Simulation summary

According to DFT-HSE06, oxygen vacancy in amorphous In–Ga–O (In:Ga = 3:1) (180-atom sample no. 4, Fermi level at the conduction band minimum, against ½O2) (remark: a learned potential made the glass; not checked against measurements) has an E$_{form}$ (q = +2, most stable site) of 1.35 eV and an E$_{form}$ (q = 0, most stable site) of 2.12 eV.
According to transition-state theory on HSE06-D3(BJ)//r2SCAN+rVV10, the reaction [C4H11N]* + MoO2Cl2 → [C4H11N]·MoO2Cl2 at a full inhibitor layer of butylamine (bound by BuNH2 → C4H11N*; 1.7 per nm²) on amorphous Si3N4 with 4.3 NH2 and 4.3 NH per nm² (1.16 nm² cell, gas at 10 Pa) (remark: not checked against measurements; an unconfirmed saddle; its edge-sharing tetrahedra may be unusually reactive; one patch of a glass that a learned potential made; the slab has a lower form; with estimated vibrations) has a common logarithm of the net per-site reaction rate in s⁻¹ at 250 °C, competition from other reactions ignored of 3.3, a common logarithm of the net per-site reaction rate in s⁻¹ at 400 °C, competition from other reactions ignored of 4.2 and a common logarithm of the net per-site reaction rate in s⁻¹ at 550 °C, competition from other reactions ignored of 4.1.
At the HSE06 on r2SCAN geometries level, an O atom (bonded to 2 In and 2 Ga; 2.79 Å from the defect) at an O vacancy (charge 0; the missing O was bonded to 2 In and 1 Ga; nearest metals In at 1.7 Å, In at 2.1 Å, Ga at 2.4 Å, Ga at 3.1 Å and Ga at 3.4 Å) in a-InGaZnO$_{4}$ (cooling rate 270 K/ps) (remark: such values missed their lab check; a learned potential made the glass; the structure isn't a minimum in HSE06) shows a NQCC C_Q for ¹⁷O of 2.18 MHz.
At the PBE0-D3(BJ) level, the gas-phase reaction Ti(OtBu)4 + H2O → Ti(OH)(OtBu)3 + tBuOH (remark: not checked against measurements) shows an enthalpy of reaction at 298 K of 19.4 kJ mol⁻¹ and a reaction entropy at a temperature of 298 K and a pressure of 1 bar of 40 J/(mol K).
At the DFT-r2SCAN level, a suspended (0001)-oriented film, 0.64 nm in thickness, of Ru [P6$_{3}$/mmc] (3 atomic layers, with 7.9 Cl atoms/nm² adsorbed in an ordered layer on the top face) shows a relaxed d_1,2 (top layer = 1) of 2.052 Å and a relaxed d_2,3 (top layer = 1) of 2.069 Å.
According to r2SCAN-D4//ωB97X-D3(BJ), the reaction AlH$_{2}$Cl(g) + e⁻ → AlHCl⁻(g) + H(g) (remark: not checked against measurements) has a thermodynamic energy threshold E$_{thr}$ at 0 K of 1.99 eV.
According to r2SCAN+rVV10//rev-vdW-DF2, the surface reaction POF$_{3}$_ads → PF$_{2}$O_ads + F_ads on single-crystal Rh(111) (remark: the same calculation in rev-vdW-DF2 missed its lab check; no saddle, as the path falls straight to the products; the slab's lower magnetic state isn't used; the top lies below the separated reactants or products) has a forward barrier on the proposed reaction coordinate, measured from the adsorbed reactant of -0.06 eV and an E$_{a}$,app along the proposed path (gas-phase reactant as reference) of -0.75 eV.
At the DFT-r2SCAN level, substitutional Sn on the Ni site at the Σ3 (112)[1$\bar{1}$0] symmetric tilt grain boundary of CsCl-type NiAl (substituting for Ni 2.4 Å from the boundary plane, one solute atom per 0.80 nm²) (remark: not checked against measurements) shows a segregation energy E$_{seg}$ (zero: solute substituting in bulk NiAl, negative: bound) of 0.12 eV.
According to r2SCAN+rVV10//rev-vdW-DF2, HI(ads) on I-precovered Mo(110) with an I areal density of 6.2 × 10^14 cm⁻² (1.12 nm² cell) (remark: the same calculation in rev-vdW-DF2 missed its lab check on clean surfaces) has a chemisorption or physisorption energy (negative if bound) of -0.32 eV.
At the r2SCAN+rVV10 level, monoclinic (P21/c) HfO2 (clamped to the polar phase's (001) plane at -2% biaxial strain, in its own lowest orientation) (remark: not checked against measurements) shows a direction-averaged clamped-strain static permittivity of 16.5, a static permittivity normal to the film at fixed strain, with its long axis along the film's normal and its twofold axis in the film's plane of 14.3, a direction-averaged optical permittivity of 4.62, a lowest principal static dielectric constant at constant strain of 13.8, an intermediate principal value of the clamped static dielectric tensor of 17.4 and a maximum principal static dielectric constant, strain-clamped of 18.4.
At the r2SCAN+rVV10 level, the etch step *Ti + *OH + HF(g) + H2O(g) → *Ti-F + H2O(g) + H2O(g) (HF turning OH into H2O, with H2O as the proton's relay) on hydroxylated anatase TiO$_{2}$(001) carrying 4.7 singly coordinated OH per nm² (1.28 nm² cell) (remark: not checked against measurements; other bonds change too) shows a reverse barrier from the adsorbed products of 0.45 eV and an overall activation energy with desorption included, taken as the largest climb from any state to a later one of 1.14 eV.
According to PBE0-D3(BJ)//ωB97X-D3(BJ), the gas-phase ion-pair formation e⁻ + MeCN → CN⁻ + CH3⁺ + e⁻ (parent molecule: acetonitrile) (remark: not checked against measurements) has a thermodynamic energy threshold E$_{thr}$ at 0 K of 11.51 eV.
According to DFT-PBEsol, the band of the O-H stretch of OH bonded to Hf (one mode per cell) at the reacting site after the step O-HfCl3* + H2O → O-HfCl2(OH)* + HCl (earlier: HfCl4 binds at O-H and loses Cl as HCl) on hydroxyl-covered (0001) face of alpha-Al$_{2}$O$_{3}$ with 15.3 bridged OH groups/nm² (1.4 nm² cell) (remark: not checked against measurements; the product may have lower forms; rough, from few k-points) has an infrared band strength per cell, summed over the two in-plane axes of 51 km/mol.
According to r2SCAN+rVV10, a surface F atom (bonded to Al; level with the surface's top heavy atom; one of 3 alike) of AlN(0001) surface with three F atoms per four surface Al atoms (remark: the slab has an unscreened polarization field) has an internuclear distance of the fluorine-aluminum bond of 1.67 Å.
According to r2SCAN with semicore states, an O atom (bonded to 4 In at 2.15 to 2.34 Å) in In$_{2}$O$_{3}$ in the amorphous phase (defect-free, quenched sample 1) (remark: such values missed their lab check; a learned potential made the glass) has a NQCC C_Q for ¹⁷O of 4.72 MHz.
According to DD-RSH-CAM, a Ce dopant on a Si site in zincblende Ge$_{0.5}$Si$_{0.5}$ (remark: not checked against measurements) has a most positive stable charge state of 1 e and a lower end of the stable charge-state range of -1 e.